{"compound": "nucleophilic attack by F⁻(aq) on the SiON model cluster Si(NHSiH3)(OSiH3)(OH)-NHSiH3 with rupture of the Si–N bond", "system": "1 M etchant, 3 more waters treated explicitly, associative channel, distinct from the lowest-lying path found", "method": "ωB97M-V/C-PCM//B3LYP-D4", "remark": "this method missed its lab check; ωB97M-V's Si-N barriers are far below those from measured etch rates", "activation free energy at 25 °C (largest rise from the reactants or any earlier minimum) [kJ mol⁻¹]": 66.6}
{"compound": "H3PO4-induced splitting of Si(OH)F2-OSiH3 (SiO2 model cluster) at its Si–O bond with H3O⁺ as co-reactant under aqueous conditions", "system": "microsolvated by 3 additional H2O, c(preassociated etchant) = 1 mol/L, associative path", "method": "PBE0-D3(BJ)/SMD//B3LYP-D4", "remark": "this method missed its lab check", "activation free energy at 25 °C (largest rise from the reactants or any earlier minimum) [kJ mol⁻¹]": 55.0, "log10 of the Eyring rate constant per bond (s⁻¹) at 25 °C and 1 M preassociated etchant": 3.2}
{"compound": "the aqueous cleavage of the Si-H bond of SiF3-H by F⁻", "system": "3 further explicit waters, etchant at 1 mol/L, associative path", "method": "ωB97M-V/C-PCM//B3LYP-D4", "remark": "this method missed its lab check", "activation free energy at 25 °C (largest rise from the reactants or any earlier minimum) [kJ mol⁻¹]": 76.9, "log10 of the reaction rate per bond in 1/s from the Eyring equation at 25 °C with 1 M etchant": -0.7}
{"compound": "Si–N bond cleavage in the silicon oxynitride cluster model Si(OSiH3)2(NH2)-NHSiH3 by HF together with H3O⁺ in aqueous solution", "system": "microsolvated by 3 additional H2O, c(preassociated etchant) = 1 mol/L, associative path", "method": "ωB97M-V/C-PCM//B3LYP-D4", "remark": "this method missed its lab check; probably overstates the barrier, as another protonated group would leave first; another path, with a much lower barrier, may be taken instead; ωB97M-V's Si-N barriers are far below those from measured etch rates", "activation free energy at 25 °C (largest rise from the reactants or any earlier minimum) [kJ mol⁻¹]": 33.3, "log10 of the Eyring rate constant per bond (s⁻¹) at 25 °C and 1 M preassociated etchant": 7.0}
{"compound": "aqueous cleavage of the Si-H bond of Si(OSiH3)(SiH3)(OH)-H (a cluster model of silicon with oxygen) by water", "system": "+3 explicit H2O, pure H2O, associative", "method": "DLPNO-CCSD(T)/CBS//B3LYP-D4 plus ωB97M-V/SMD solvation", "remark": "this method missed its lab check", "activation free energy at 25 °C (largest rise from the reactants or any earlier minimum) [kJ mol⁻¹]": 103.4, "log10 k (Eyring, per bond, k in s⁻¹, 25 °C, pure water)": -5.3}
{"compound": "the aqueous cleavage of the Si-C bond of Si(OH)2F-CH3 (a cluster model of a low-k organosilicate) by acid hydrolysis with H3O⁺", "system": "3 further explicit waters, etchant at 1 mol/L, associative path", "method": "DLPNO-CCSD(T)/CBS//B3LYP-D4 plus ωB97M-V/SMD solvation", "remark": "this method missed its lab check; probably too high, as the hydronium must stay beside the bond", "activation free energy at 25 °C (largest rise from the reactants or any earlier minimum) [kJ mol⁻¹]": 202.7, "log10 of the reaction rate per bond in 1/s from the Eyring equation at 25 °C with 1 M etchant": -22.7}
{"compound": "aqueous cleavage of the Ge-O bond of GeH2(GeH3)-OH (a cluster model of germanium) by HF2⁻", "system": "explicit solvation by 3 further H2O, 1 mol dm⁻³ etchant, by an associative mechanism", "method": "r2SCAN-D4/SMD//B3LYP-D4", "remark": "this method missed its lab check; rough, as its top isn't a saddle", "activation free energy at 25 °C (largest rise from the reactants or any earlier minimum) [kJ mol⁻¹]": 55.0, "log10 of the reaction rate per bond in 1/s from the Eyring equation at 25 °C with 1 M etchant": 3.2}
{"compound": "aqueous Si–N cleavage of the Si(OH)2F-NHSiH3 cluster model of SiN_x with water as the reactant and H3PO4 as the promoter", "system": "explicit solvation by 3 further H2O, 1 mol dm⁻³ etchant, by an associative mechanism", "method": "ωB97M-V/C-PCM//B3LYP-D4", "remark": "this method missed its lab check; ωB97M-V's Si-N barriers are far below those from measured etch rates", "activation free energy at 25 °C (largest rise from the reactants or any earlier minimum) [kJ mol⁻¹]": 42.7, "log10 of the reaction rate per bond in 1/s from the Eyring equation at 25 °C with 1 M etchant": 5.3}
{"compound": "HF2⁻-induced splitting of Hf(OH)3-OHf(OH)3 (HfO2 model cluster) at its Hf–O bond under aqueous conditions", "system": "3 extra explicit H2O, [etchant] = 1 M, incoming ligand coordinates to the metal first", "method": "ωB97M-V/C-PCM//B3LYP-D4", "remark": "this method missed its lab check; the metal has fewer neighbors than in many solids, so may react far more easily than its film; the metal may hold too few waters; ωB97M-V's barriers on metals are below measured ones; forms with a further bridge, which can be much lower, were left out", "activation free energy at 25 °C (largest rise from the reactants or any earlier minimum) [kJ mol⁻¹]": 54.0, "log10 of the reaction rate per bond in 1/s from the Eyring equation at 25 °C with 1 M etchant": 3.3}
{"compound": "reaction in which HCl cleaves the Zr–N bond of ZrF3-NHZr(OH)3, a model fragment of an oxidised zirconium nitride surface, in an aqueous medium", "system": "microsolvated by 3 additional H2O, c(preassociated etchant) = 1 mol/L, entering ligand first adds to the metal center", "method": "PBE0-D3(BJ)/SMD//B3LYP-D4", "remark": "this method missed its lab check; the metal has fewer neighbors than in many solids, so may react far more easily than its film; the metal may hold too few waters; ωB97M-V's barriers on metals are below measured ones; forms with a further bridge, which can be much lower, were left out", "activation free energy at 25 °C (largest rise from the reactants or any earlier minimum) [kJ mol⁻¹]": 58.0, "log10 of the Eyring rate constant per bond (s⁻¹) at 25 °C and 1 M preassociated etchant": 2.6}
{"compound": "aqueous Si-Ge oxidation by CH3CO3H (SiGe cluster model: SiHF2-GeH3)", "system": "stepwise oxidative pathway, 1 M etchant, 3 added explicit waters", "method": "PBE0-D3(BJ)/SMD//B3LYP-D4", "remark": "this method missed its lab check; ωB97M-V's barriers for Ge and SiGe are far above those from measured etch rates", "activation free energy at 25 °C (largest rise from the reactants or any earlier minimum) [kJ mol⁻¹]": 40.3, "log10 of the reaction rate per bond in 1/s from the Eyring equation at 25 °C with 1 M etchant": 5.7}
{"compound": "HF-induced splitting of GeH2(OH)-SGeH3 (GeS2 model cluster) at its Ge–S bond under aqueous conditions", "system": "1 M etchant, 3 more waters treated explicitly, associative channel, distinct from the lowest-lying path found", "method": "r2SCAN-D4/SMD//B3LYP-D4", "remark": "this method missed its lab check", "activation free energy at 25 °C (largest rise from the reactants or any earlier minimum) [kJ mol⁻¹]": 62.8}
{"compound": "the aqueous cleavage of the Al-O bond of Al(OH)F(H2O)-OAl(OH)2(H2O) (a cluster model of Al2O3) by F⁻", "system": "3 further explicit waters, etchant at 1 mol/L, a path on which the metal first binds the new group", "method": "ωB97M-V/C-PCM//B3LYP-D4", "remark": "this method missed its lab check; the metal has fewer neighbors than in many solids, so may react far more easily than its film; the metal may hold too few waters; ωB97M-V's barriers on metals are below measured ones; forms with a further bridge, which can be much lower, were left out", "activation free energy at 25 °C (largest rise from the reactants or any earlier minimum) [kJ mol⁻¹]": 22.9, "log10 of the reaction rate per bond in 1/s from the Eyring equation at 25 °C with 1 M etchant": 8.8}
{"compound": "Si-C hydrolysis step in acidic wet etching of low-k OSG (modeled by the Si(CH3)2(OH)-CH3 cluster) with aqueous H3O⁺", "system": "1 M etchant, 3 more waters treated explicitly, direct channel with no intermediate adduct, distinct from the lowest-lying path found", "method": "ωB97M-V/SMD//B3LYP-D4", "remark": "this method missed its lab check; probably too high, as the hydronium must stay beside the bond", "activation free energy at 25 °C (largest rise from the reactants or any earlier minimum) [kJ mol⁻¹]": 164.7}
{"compound": "the aqueous cleavage of the Si-N bond of Si(OH)3-NHSiH3 (a cluster model of silicon nitride) by NH2O⁻", "system": "3 further explicit waters, etchant at 1 mol/L, associative path", "method": "ωB97M-V/SMD//B3LYP-D4", "remark": "this method missed its lab check; ωB97M-V's Si-N barriers are far below those from measured etch rates", "activation free energy at 25 °C (largest rise from the reactants or any earlier minimum) [kJ mol⁻¹]": 54.3, "log10 of the reaction rate per bond in 1/s from the Eyring equation at 25 °C with 1 M etchant": 3.3, "log_10 of the per-bond second-order Eyring rate constant (M⁻¹ s⁻¹) at 25 °C in the dilute limit": 6.4}
{"compound": "aqueous Ge-Si scission with F⁻ as the etching species (GeH3-SiH3 cluster for SiGe)", "system": "1 M etchant, 3 more waters treated explicitly, direct channel with no intermediate adduct, distinct from the lowest-lying path found", "method": "LC-ωPBE-D3(BJ)/SMD//B3LYP-D4", "remark": "this method missed its lab check; ωB97M-V's barriers for Ge and SiGe are far above those from measured etch rates", "activation free energy at 25 °C (largest rise from the reactants or any earlier minimum) [kJ mol⁻¹]": 188.8}